B5N2PAs2 in Cm, neutral N vacancy (site 1 of 2), 30-atom cell | r2SCAN+rVV10 | net spin moment of the cell 1 μB | largest spin moment on one atom 0.201 μB
β-InSe in P63/mmc, Zr substituting for In, 1 in 16 | rVV10 (remark: doubtful) | net spin moment of the cell 0.333 μB | largest spin moment on one atom 0.126 μB
ZnN6 in C2, Au substituting for Zn, 25% Au | DFT-PBEsol (remark: doubtful: the cell isn't fully relaxed) | net spin moment of the cell 0.996 μB | largest spin moment on one atom 0.323 μB
monoclinic Ba2OsHO6 in #8, neutral O vacancy (site 1 of 5), calculated in a cell of 30 atoms | DFT-PBEsol (remark: not the ground state) | net spin moment of the cell 2.979 μB | largest spin moment on one atom 0.412 μB
hexagonal CaCdPH in #186, neutral Cd vacancy, calculated in a cell of 32 atoms | PBEsol+D3 (remark: doubtful: the moment doesn't fit the electron count, so bands are partly filled on this k-mesh) | net spin moment of the cell 0.840 μB | largest spin moment on one atom 0.218 μB
GaAlB2P4 in Cm, neutral B vacancy (site 1 of 2), 32-atom cell | DFT-PBEsol (remark: doubtful) | net spin moment of the cell 0.428 μB | largest spin moment on one atom 0.086 μB
LiNbO2 in P63/mmc, Pb substituting for Nb, 1 in 8 | SCAN+rVV10 (remark: doubtful: the moment doesn't fit the electron count, so bands are partly filled on this k-mesh) | net spin moment of the cell 0.874 μB | largest spin moment on one atom 0.133 μB
tetragonal YGe2TaO8 in #82, neutral Ta on the Ge site (site 1 of 2), calculated in a cell of 24 atoms | DFT-r2SCAN | net spin moment of the cell 0.998 μB | largest spin moment on one atom 0.351 μB
post-perovskite MgGeO3 in Cmcm, Ir substituting for Mg, 1 in 6 | DFT-PBEsol | net spin moment of the cell 0.958 μB | largest spin moment on one atom 0.634 μB
monoclinic K2RuF2Cl4 in #12, Cs-on-K substitution, 1-in-8 replacement | DFT-r2SCAN | net spin moment of the cell 8 μB | largest spin moment on one atom 1.596 μB
monoclinic CsHf2Br9 in #13, S-on-Br substitution (site 2 of 5), 1-in-36 replacement | DFT-r2SCAN | net spin moment of the cell 1 μB | largest spin moment on one atom 0.618 μB
cotunnite hafnium oxide, W-on-Hf substitution, 1-in-8 replacement | DFT-PBEsol | net spin moment of the cell 2 μB | largest spin moment on one atom 0.935 μB
triclinic In5GaNAs5 in #1, neutral As vacancy (site 4 of 5), calculated in a cell of 24 atoms | DFT-HSE06 (remark: doubtful) | net spin moment of the cell 0.000 μB | largest spin moment on one atom 0.000 μB
monoclinic RhTaO4 in #13, Mn-on-Rh substitution, 1-in-4 replacement | r2SCAN+rVV10 | net spin moment of the cell 4 μB | largest spin moment on one atom 3.525 μB
cubic HfCrRuAl in #216, neutral Al vacancy, calculated in a cell of 32 atoms | TM (remark: doubtful: the moment doesn't fit the electron count, so bands are partly filled on this k-mesh) | net spin moment of the cell 25.66 μB | largest spin moment on one atom 3.040 μB
chalcopyrite CuAlS2 in I-42d, Au substituting for Al, 1 in 8 | DFT-HSE06 (remark: doubtful: a missing or small moment may come from starting with too little spin, or none) | net spin moment of the cell 0.000 μB | largest spin moment on one atom 0.000 μB
rhombohedral Sc7NiBr12 in #148, neutral Sc vacancy (next to 5 Br and 1 Ni), calculated in a cell of 40 atoms | DFT-PBEsol | net spin moment of the cell 1 μB | largest spin moment on one atom 0.250 μB
monoclinic ordered SiS0.5Se1.5 in #8, Sb-on-Si substitution, dopant: Sb, 25% | PBEsol+D3(BJ) | net spin moment of the cell 0.963 μB | largest spin moment on one atom 0.199 μB
monoclinic Be2HgZnS4 in #8, neutral Li interstitial, calculated in a cell of 32 atoms | r2SCAN+rVV10 | net spin moment of the cell 1 μB | largest spin moment on one atom 0.185 μB
monoclinic Ga2AlB3As6 in #8, neutral B interstitial, calculated in a cell of 48 atoms | DFT-PBEsol (remark: doubtful: it relaxed to a cell whose proportions differ from the given one's by over 8%) | net spin moment of the cell 0.667 μB | largest spin moment on one atom 0.089 μB
orthorhombic In2Ga2P3As in #38, neutral P vacancy (site 2 of 2), calculated in a cell of 32 atoms | DFT (LDA) (remark: doubtful: the moment doesn't fit the electron count, so bands are partly filled on this k-mesh) | net spin moment of the cell 0.876 μB | largest spin moment on one atom 0.219 μB
hexagonal FrMnBr3 in #194, neutral Mn interstitial, calculated in a cell of 30 atoms | TM (remark: not the ground state) | net spin moment of the cell 33 μB | largest spin moment on one atom 4.376 μB
orthorhombic YAlN2 in #33, Pb-on-Y substitution, 1-in-8 replacement | DFT-r2SCAN | net spin moment of the cell 1 μB | largest spin moment on one atom 0.243 μB
zinc indium sulfide (ZnIn2S4), neutral Zn vacancy in a sheet, calculated in a cell of 28 atoms | DFT (LDA) (remark: doubtful: the moment doesn't fit the electron count, so bands are partly filled on this k-mesh) | net spin moment of the cell 1.778 μB | largest spin moment on one atom 0.565 μB
Cu2InAlO4 in Pmma, neutral In vacancy, 32-atom cell | DFT-r2SCAN | net spin moment of the cell 3 μB | largest spin moment on one atom 0.294 μB
In3Ga3B2As8 in Pm, Si substituting for In (site 1 of 3), 1 in 6 | DFT (LDA) (remark: doubtful) | net spin moment of the cell 0.000 μB | largest spin moment on one atom 0.000 μB
monoclinic Cs2PdSb2 in #15, Ir-on-Pd substitution, 1-in-6 replacement | TM | net spin moment of the cell 1 μB | largest spin moment on one atom 0.550 μB
ferroelectric lithium tantalate, Te-on-Ta substitution, dopant: Te, 25% | DFT (LDA) (remark: doubtful) | net spin moment of the cell 0.335 μB | largest spin moment on one atom 0.040 μB
trigonal V3MnGa2C2 in #156, Cr-on-Mn substitution, 1-in-4 replacement | DFT-PBEsol (remark: doubtful) | net spin moment of the cell 4.901 μB
Ruddlesden-Popper strontium orthotitanate in #139, Lu-on-Sr substitution, 1-in-10 replacement | DFT-r2SCAN (remark: doubtful) | net spin moment of the cell 0.111 μB | largest spin moment on one atom 0.018 μB
cubic CaMn7O12, neutral Mn vacancy (6-fold site), calculated in a cell of 40 atoms | HSE12 (remark: not the ground state) | net spin moment of the cell 47 μB | largest spin moment on one atom 3.534 μB
rhombohedral Sn2Ge3SiN8 in #160, neutral Ge vacancy, calculated in a cell of 28 atoms | TASK | net spin moment of the cell 4 μB | largest spin moment on one atom 0.624 μB